First-principles data

crystal, symmetry, method, ρ [g/cm^3], average nearest-neighbor distance ⟨d_NN⟩ [Å], lattice parameter a [Å], b-axis lattice constant [Å], cell parameter along the c axis [Å], β (conventional cell) [°]
monoclinic Hf2TaWC4, No. 12, DFT (r2SCAN), 13.92, 2.235, 10.62, 3.184, 5.512, 99.90